Computed values

[optB88-vdW] AlB2P3 [P3m1], substitutional Pb impurity at the Al site, 1 in 4 (remark: doubtful: it includes the strain energy of another functional's geometry): substitution energy = 3.9 eV